Calculated properties

bare TiN(100), reaction [C2H5S]* + MoCl5 → Cl* + [C2H5S]MoCl4* at a full inhibitor layer of diethyl disulfide (bound by Et2S2 → 2 C2H5S*; 2.8 per nm²), less one molecule per cell,, 1.78 nm² cell; r2SCAN+rVV10 (remark: not checked against measurements; in the adsorbed product the ligand only bridges to the surface); adsorbed-product state energy with respect to the isolated reactants -3.92 eV
amorphous HfO2 with 6.7×10¹⁴ OH/cm², reaction O-H* + ZnEt2 → O-ZnEt* + C2H6 (ZnEt2 = diethylzinc), 1.19 nm² supercell; ωB97M-V//r2SCAN+rVV10 (remark: not checked against measurements; one patch of a glass that a learned potential made); adsorbed-product state energy with respect to the isolated reactants -2.22 eV; reaction energy to the fully separated products, referenced to the separated reactants -1.89 eV; overall reaction energy, separated reactants to separated products (annealed surface) -2.01 eV; desorption energy E_des of the gas-phase product 0.33 eV
amorphous TiO2 surface with an OH density of 4.1 nm⁻² and chemisorbed O-Mo(PhEt)(PhEt·H)* formed when Mo(PhEt)2 reacts at O-H* with H transferred to one ethylbenzene ligand, reaction Mo(PhEt)(PhEt·H)* + H2 → MoH(PhEt)* + PhEt·H2, 1.46 nm² supercell; rev-vdW-DF2//r2SCAN+rVV10 (remark: not checked against measurements; one patch of a glass that a learned potential made; other bonds change too; the precursor's own reaction is doubtful); adsorbed-product state energy with respect to the isolated reactants 0.58 eV; reaction energy to the fully separated products, referenced to the separated reactants 1.32 eV; desorption energy E_des of the gas-phase product 0.74 eV
H-terminated Ge(100)-(2×1), one H per surface dimer atom, reaction Ge-H* + SiCl4 → Ge-Cl* + SiHCl3, 1.28 nm² supercell; HSE06-D3(BJ)//r2SCAN+rVV10 (remark: not checked against measurements); adsorbed-product state energy with respect to the isolated reactants -0.37 eV; reaction energy to the fully separated products, referenced to the separated reactants 0.01 eV; desorption energy E_des of the gas-phase product 0.38 eV